Calculated properties

With MS1, we obtain for GaAgMg₂Te₃Se in Cm (ordered Cm structure with 50% unlike-atom pairs) (remark: doubtful: it includes the strain energy of another functional's geometry) an energy relative to the Cm order with 67% unlike pairs of 15.88 meV/atom.